Calculated properties

Within HISS, Bi substituting for Al in A15 Mo3Al (Pm-3n) (1 in 8) is found to have a density of states within about 0.4 eV of the Fermi level of 0.380 states/eV per atom.

In substituting for Mg in Mg2Ni3As (P63/mmc) (1 in 12) was studied in HSE06, where its density of states within about 0.4 eV of the Fermi level equals 0.365 states/eV per atom.